monoclinic CdPb4STe6Zn2 (#8), fixed Zn2CdHg4STe6 cell | HSE06 | calculated bandgap: 0.98 eV
monoclinic ordered MnSi0.5Ge0.5 (#4), biaxial ε∥ = -1.6%, (001) plane | PBEsol+DMFT | calculated bandgap: 0.00 eV
monoclinic MoTe6Zr2 (#12) | rev-vdW-DF2 | mean atomic volume: 27.7 Å^3/atom
tetragonal ordered Hf0.5Ti0.5Pd2 (#131) | PET-OMat-S (machine-learned potential) | formation energy per atom: -0.73 eV per atom
YNaGe2S4 (P2/m) | HSE06 | mean atomic volume: 21.1 Å^3/atom
orthorhombic CoNi4Pt3 (#44), biaxial ε∥ = -1%, (100) plane | PBEsol | longest Pt bond length in the first coordination shell: 2.664 angstrom | lattice strain Δd/d0 of the (100) planes: 1.288 %
trigonal Ag3Bi2Ce (#164) | rMS-RPBEl | net magnetic moment μ: 0.17 μB/atom
tetragonal Al4CrFe5 (#123), uniaxially strained by +2.25% along [001], zero transverse strain | PBEsol | average nearest-neighbor distance: 2.445 angstrom | minimum distance from Al to its nearest neighbors: 2.460 angstrom | longest Al bond length in the first coordination shell: 2.915 angstrom
orthorhombic HgCl2 (corrosive sublimate) (#62) | RS-DDH | calculated Eg^dir: 5.365 eV [measured: band gap 4.4 eV]
orthorhombic AtHfN (#59) | PET-MAD-S 1.6+D3(BJ) (machine-learned potential) | G_VRH: 28.48 GPa | polycrystalline Young's modulus (Hill): 69.94 GPa | ν (Hill average): 0.228
Ti2TaIr (P4/mmm) | PET-MAD-S 1.6 (machine-learned potential) | G_VRH: 68.78 GPa | polycrystalline Young's modulus (Hill): 180.8 GPa | total energy with respect to the Ama2 structure: 47.28 meV atom⁻¹ | ν (Hill average): 0.314 | longitudinal wave velocity of the polycrystalline aggregate: 4.574 km s⁻¹ | vt (polycrystal): 2.380 km s⁻¹
tetragonal GaHf4Mo (#124) | SevenNet-0 (machine-learned potential) | G_VRH: 15.92 GPa | polycrystalline Young's modulus (Hill): 45.53 GPa | elastic tensor component C11: 117.4 GPa | elastic tensor component C12: 103.6 GPa | elastic tensor component C13: 96.28 GPa | elastic tensor component C33: 154.2 GPa
Al5As2Sb3 (R-3m) | HSE06 | density of states N(E) averaged over approximately EF ± 0.2 eV: 0.321 states/eV per atom
cubic AlAuCuGa (#216), fixed NiCuGaAl cell | SCAN | calculated bandgap: 0.00 eV
rhombohedral Al6AsN5 (#146), biaxial ε∥ = -1%, (0001) plane | DD-RSH-CAM | calculated bandgap: 3.64 eV
orthorhombic AlCu2Rh2Ti3 (#25), biaxial ε∥ = +1.6%, (001) plane | MACE-MPA-0 (machine-learned potential) | mean atomic volume: 14.8 Å^3/atom
Na2ScInCl6 (R3), R3 order with 50% unlike pairs | WC (remark: doubtful: it includes the strain energy of another functional's geometry) | energy per atom referenced to the R3-ordered phase with 100% unlike pairs: -12.61 meV atom⁻¹
tetragonal Hf3Y4 (#139), biaxial ε∥ = +2%, (001) plane | PBEsol | mean atomic volume: 26.6 Å^3/atom
tetragonal Au2CuIn (#123) | r2SCAN | calculated density: 13.91 g/cm^3 | average nearest-neighbor distance: 2.754 angstrom | a: 3.198 angstrom | lattice constant c: 6.679 angstrom | minimum nearest-neighbour distance for Au: 2.692 angstrom
rhombohedral Li6UO6 (hexalithium uranate) (#166), uniaxially strained by +3% along [1-100], zero transverse strain | HSE06+BSE (remark: doubtful) | binding energy of the first direct exciton: 2.257 eV | lowest bright exciton energy: 3.269 eV
skippenite (Bi2Se2Te), biaxial ε∥ = +3%, (11-20) plane | HSE06+D3 | lattice constant c: 30.96 angstrom | calculated density: 7.210 g/cm^3 | average nearest-neighbor distance: 2.928 angstrom | minimum distance from Bi to its nearest neighbors: 2.850 angstrom | longest Bi bond length in the first coordination shell: 3.244 angstrom | lattice strain Δd/d0 of the (11-20) planes: -1.234 % [measured: unstrained Bi2Se2Te (skippenite, R-3m): a = 4.183, c = 29.12 Å; unstrained Bi2Se2Te (tetradymite structure, R-3m): density 7.94 g/cm³ (from X-ray cell)]
triclinic C5H4N2O3Se2 (#2), fixed C5H4N2O3S2 cell | HSE06+D3(BJ) (remark: doubtful) | harmonic mean of the directional hole effective masses: 2.615 m_e
Mn2C (Pnnm) | r2SCAN-L | density of states N(E) averaged over approximately EF ± 0.2 eV: 0.497 states/eV per atom | spin polarization P close to the Fermi level: -16.45 % | largest local spin magnetic moment μ_spin: 2.591 μB
tetragonal Ge2NiRuSm (#119), at 1.5 GPa | PBEsol | (V − V0)/V0: -1.244 %